DFT results

crystal & space group & system & method & remark & result \\
\hline
AlN(10-10), with one F on each top Al and one H on each top N, after replacing 3.2 N per nm² by 3 F each & - & 0.93 nm² surface cell & r2SCAN+rVV10 & a rebuilt layer, which a real surface needn't reach & highest occupied level of the slab's upper half (relative to vacuum) -9.00 eV; lowest unoccupied level of the slab's upper half (relative to vacuum) -4.56 eV \\
interstitially incorporated H$_2$ molecule in amorphous gallium-zinc oxide (Ga:Zn molar ratio of 1:5) & - & mean over sites beside voids & HISS + transition-state theory with r2SCAN prefactors & a learned potential made the glass; not checked against measurements & log10 of the lowest-barrier hop's rate per second (charge 0, from H2 to one H on metal and a hydroxyl, at 100 °C) 4.4; log10 of the lowest-barrier hop's rate per second (charge 0, from H2 to one H on metal and a hydroxyl, at 250 °C) 6.5; log10 of the lowest-barrier hop's rate per second (charge 0, from H2 to one H on metal and a hydroxyl, at 400 °C) 7.7 \\
gas-phase reaction In(NEt2)3 → InH(NEt2)2 + EtN=CHMe & - & - & ωB97M(2)//PBE0-D3(BJ) & not checked against measurements & reaction enthalpy at 298 K 76.1 kJ/mol \\
third transition state in the aqueous cleavage of the In-O bond of In(OH)2(H2O)-OGa(OH)2(H2O) (a cluster model of an oxide of In, Ga, Zn or Sn, such as IGZO or ITO) by H3PO4 & - & 3 further explicit waters, etchant at 1 mol/L, a path on which the metal first binds the new group; at this point: In-O breaks & B3LYP-D4/C-PCM & - & In-O distance (bond to the leaving group) 3.478 Å; magnitude of the imaginary frequency 57 cm-1 \\
gas-phase Fe(CO)$_4$⁺ production via e⁻ + Fe(CO)$_5$ → Fe(CO)$_4$⁺ + CO + 2e⁻ & - & - & PBE0-D3(BJ)//ωB97X-D3(BJ) & the double hybrid and the other functionals disagree; a ground state's spin is unsure & thermochemical threshold energy at 0 K 8.87 eV \\
Ge(110) with H termination away from the reaction site & - & reaction NH3(g) → NH2* + H* (dissociative adsorption) at two bonded surface atoms (bare Ge and bare Ge), 1.36 nm² surface cell & HSE06-D3(BJ)//r2SCAN+rVV10 & not checked against measurements & adsorption energy before reaction (negative if bound) -1.22 eV; reaction energy (from the separated reactants to the product) -1.16 eV \\
(2×1) reconstruction of clean Si(001) & - & band of the Si-Si stretch of SiH3 bonded to Si (mixed with the motion of the slab's own bonds; one mode per cell) at the reacting site after the step SiH4(g) → SiH3* + H* (at the two atoms of one dimer (bare Si and bare Si)), cell area 2.4 nm² & DFT (PBEsol) & the product may have lower forms & harmonic wavenumber 450 cm-1 \\
single Na interstitial in low-density amorphous SiO$_2$ & - & +1 charge state, Fermi level at the middle of the gap, averaged over supercells using the most stable site in each & HSE06 on r2SCAN geometries & not checked against measurements; the glass is a bond-switching model & solution energy (against a free Na atom) -2.90 eV \\
amorphous In-Ga oxide (In:Ga = 1:1) & - & O atom (bonded to 1 In and 2 Ga; 3.32 Å from the defect) (the higher in coupling of 2 such) at an O vacancy (charge +2; the missing O was bonded to 2 In and 1 Ga; nearest metals In at 2.1 Å, In at 2.7 Å, Ga at 3.0 Å, Ga at 3.1 Å and Ga at 3.2 Å) & r2SCAN meta-GGA & such values missed their lab check; a learned potential made the glass; includes a lasting rearrangement of the glass & quadrupole coupling C_Q of ¹⁷O 5.53 MHz; field-gradient asymmetry η 0.57 \\
α-cristobalite SiO$_2$(101) terminated by 4.9 non-geminal single silanol groups per nm² & - & reaction O-Sn(NMe2)3* + H → O-Sn(NMe2)2(NMeCH2)* + H2 (hydrogen abstraction by a radical; following O-H* + Sn(NMe2)4 → O-Sn(NMe2)3* + HNMe2; the grafted Sn is bonded to one O of the surface), 1.63 nm² surface cell & HSE06-D3(BJ)//r2SCAN+rVV10 & not checked against measurements; no saddle was found & overall barrier (largest rise from any state to a later one, desorption included) 0.05 eV \\
monoclinic Ga$_2$O$_3$ & - & ($\mathrm{Ge_{Ga}}$ + $\mathrm{H_{i}}$) complex, most favourable atomic arrangement for each defect charge & r2SCAN meta-GGA & the pair may not be bound; not checked against measurements & transition level above valence band (+2/0) 2.83 eV; pressure coefficient of the transition level's height above the valence band (+2/0) 6 meV/GPa; pressure coefficient of the transition level's depth below the conduction band (+2/0) 39 meV/GPa \\
β-Si$_3$N$_4$(0001) with mixed OH/NH termination (6.0 and 6.0 groups per nm², respectively) & - & tetrakis(dimethylamido)hafnium adsorbed on a full inhibitor layer of (dimethylamino)trimethylsilane (bound by SiMe3(NMe2) + H* → SiC3H9* + C2H7N; 2.0 per nm²), less one molecule per cell,, 1.50 nm² supercell & transition-state theory on ωB97M-V//r2SCAN+rVV10 & not checked against measurements; the slab has a lower form; with estimated vibrations & Arrhenius activation energy of molecular desorption (250 °C) 1.36 eV; log10 of the rate constant of molecular desorption in s⁻¹ (150 °C) 3.7; log10 of the rate constant of molecular desorption in s⁻¹ (250 °C) 6.8; log10 of the rate constant of molecular desorption in s⁻¹ (350 °C) 8.8 \\
Ca-Hf co-doped h-BN-like AlN (16.7% Ca, 16.7% Hf of cation sites), constrained to be planar & - & cell and ions relaxed to zero stress, single Al$_{32}$Ca$_8$Hf$_8$N$_{48}$ SQS cell & r2SCAN+rVV10 & - & volume per cation site 22.99 Å³; c/a ratio 1.263 \\
a-In-Ga-Zn-O (In:Ga:Zn = 10:1:1) containing an O_i defect & - & site where it relaxes to a peroxide ion in the 0 charge state, one O coordinated to In at 2.09 and 2.24 Å, the other to Zn at 2.06 Å and In at 2.14 Å, Fermi level at the CBM, relative to ½O$_2$ & r2SCAN meta-GGA & a learned potential made the glass; not checked against measurements, and a related check on crystals missed; a single hole may be bound too weakly; one site in one model; a lower form of another sort isn't counted & formation energy (charge -1) 0.29 eV \\
TaN(001)–amorphous SiO$_2$–TaN(001) junction with O added at an areal density of 4.0 nm⁻² & - & Si atom (bonded to 4 O at 1.61 to 1.65 Å; 5.5 Å into the amorphous SiO2 from the electrode's outer plane) in a stack & PBEsol ΔSCF on r2SCAN geometries & atoms' shifts narrowly missed their lab check; one small model of the interface; the shift's zero is unsure by a few tenths of an eV; the frozen core made Si's shifts 12% too large in test molecules & core-level Si 2p binding-energy shift (relative to the mean line 3 to 5.5 Å from the metal in the amorphous SiO2) 0.24 eV; initial-state part of the Si 2p shift (relative to the mean line 3 to 5.5 Å from the metal in the amorphous SiO2) 0.25 eV; final-state (screening) part of the Si 2p shift (relative to the mean line 3 to 5.5 Å from the metal in the amorphous SiO2) -0.01 eV \\
Ru & P63/mmc & interstitial N, most stable site, N next to 6 Ru, N taken from N2 gas & r2SCAN+rVV10 on rescaled r2SCAN geometries & the same calculation in r2SCAN missed its lab check on heats of solution & solution energy (without zero-point energy) 1.73 eV; solution energy (with zero-point energy from r2SCAN) 1.75 eV \\